First-principles data

Crystal & Symmetry & Theory & Remark & Theoretical onset above band gap [eV] & Onset of direct absorption at 10 per μm [eV] & Direct absorption at 589 nm [per μm] & Efficiency of an ideal solar cell 0.5 μm thick by direct absorption [%] \\
\hline
Cs₂NiAs₂ & Cmcm, No. 63 & r2SCAN+rVV10 shifted to the HSE06 gap & - & 0.25 & 2.14 & 5.9 & 21.7 \\
HgCd₂S₃ & Cmc2₁, No. 36 & r2SCAN+rVV10 shifted to the HSE06 gap & - & 0.03 & 2.92 & 5.8 & 28.9 \\
MgSb₄Se₇ & P-3m1, No. 164 & r2SCAN+rVV10 shifted to the HSE06 gap & - & 0.42 & 1.41 & 34 & 12.3 \\
Cs₂LaNpS₄ & P-3m1, No. 164 & r2SCAN+rVV10 shifted to the HSE06 gap & - & 0.12 & 2.12 & 8.7 & 27.8 \\
RbGeNbS₅ & P-1, No. 2 & r2SCAN+rVV10 shifted to the HSE06 gap & - & 0.00 & 1.77 & 9.7 & 31.3 \\
Si2BAs & I-42d & r2SCAN shifted to the HSE06 gap & - & 1.97 & 3.69 & 0.096 & 1.9 \\
SrAc₂H₄S₂ & I4/mmm, No. 139 & r2SCAN shifted to the HSE06 gap & - & 1.49 & 4.07 & 0.00 & 1.1 \\
CoTeO₄ & P2/m, No. 10 & r2SCAN+U+rVV10 shifted to the HSE06 gap & - & 0.79 & 4.34 & 0.00 & 5.1 \\
Ce(TeO₃)₂ & P2₁/c, No. 14 & r2SCAN shifted to the HSE06 gap & - & 0.08 & 2.97 & 0.00 & 6.9 \\
Li₈NpSe₆ & R-3, No. 148 & r2SCAN shifted to the HSE06 gap & - & 0.16 & 3.02 & 0.00 & 8.1 \\
KSmSe₄ & P4/nbm, No. 125 & r2SCAN+rVV10 shifted to the HSE06 gap & 4f levels left out & 1.05 & 2.71 & 0.00 & 7.7 \\
CsGaUBr₆ & P-31c, No. 163 & r2SCAN+U shifted to the HSE06 gap & - & 0.04 & 3.99 & 0.00 & 6.5 \\
Cs2PdI3Br & Amm2 & r2SCAN+rVV10 shifted to the HSE06 gap & - & 0.82 & 2.98 & 0.00 & 5.5 \\
LaPaSe₄ & P4/mmm, No. 123 & r2SCAN+rVV10 shifted to the HSE06 gap & - & 0.57 & 1.96 & 15 & 15.0 \\
Rb₃WCl₂F₆ & P-3m1, No. 164 & r2SCAN+U shifted to the HSE06 gap & - & 1.11 & 5.98 & 0.00 & 0.9 \\
LuV2O6 & P-1 & r2SCAN+U shifted to the HSE06 gap & - & 0.01 & 2.66 & 0.00 & 9.7 \\
KRu(SO₄)₂ & C2/m, No. 12 & r2SCAN shifted to the HSE06 gap & - & 0.39 & 3.50 & 0.00 & 3.3 \\
Ag₂SiSe₃ & Cc, No. 9 & r2SCAN+rVV10 shifted to the HSE06 gap & - & 0.32 & 2.94 & 0.00 & 13.7 \\
Sr₅Cr₃O₁₂F & P2₁, No. 4 & r2SCAN+U shifted to the HSE06 gap & - & 0.04 & 4.88 & 0.00 & 9.8 \\
Na₂PuS₃ & C2/m, No. 12 & r2SCAN shifted to the HSE06 gap & - & 0.24 & 2.06 & 15 & 23.1 \\
K₂La₂PaS₆ & C2/m, No. 12 & r2SCAN+rVV10 shifted to the HSE06 gap & - & 0.03 & 2.14 & 5.5 & 18.0 \\
MgFe₄(PO₄)₄ & P-1, No. 2 & r2SCAN+U shifted to the HSE06 gap & - & 1.11 & 3.79 & 0.039 & 4.5 \\
AuS₂O₆F₂ & P-1, No. 2 & r2SCAN+rVV10 shifted to the HSE06 gap & - & 0.07 & 2.66 & 0.00 & 2.9 \\
Cs2Na2NpSe4 & C2/m & r2SCAN+rVV10 shifted to the HSE06 gap & - & 0.39 & 2.88 & 0.00 & 11.2 \\
SnO & Pbcm & r2SCAN+rVV10 shifted to the HSE06 gap & - & 0.61 & 3.08 & 0.00 & 6.0 \\
SrCa₂PbSe₄ & P2/m, No. 10 & r2SCAN shifted to the HSE06 gap+SOC & - & 0.11 & 3.03 & 0.00 & 10.8 \\
MnSc₂ZrS₆ & R3, No. 146 & r2SCAN shifted to the HSE06 gap & - & 0.13 & 2.48 & 0.00 & 13.6 \\
ordered Ba₀.₂₅Sr₀.₇₅ZrSe₃ & Pm, No. 6 & r2SCAN+rVV10 shifted to the HSE06 gap & - & 0.70 & 2.34 & 6.2 & 16.5 \\
Ba₃Fe₂TiO₉ & P-3m1, No. 164 & r2SCAN+U shifted to the HSE06 gap & - & 0.18 & 2.10 & 10 & 24.6 \\
Tl3PaV2Se6 & C2/m & r2SCAN+rVV10 shifted to the HSE06 gap & - & 0.18 & 1.89 & 15 & 27.9 \\
Eu₂TeBr₂ & R-3m, No. 166 & r2SCAN+rVV10 shifted to the HSE06 gap & - & 0.28 & 2.46 & 0.00 & 12.5 \\
Ca₄HfN₄ & P-1, No. 2 & r2SCAN shifted to the HSE06 gap & - & 0.66 & 3.35 & 0.00 & 7.9 \\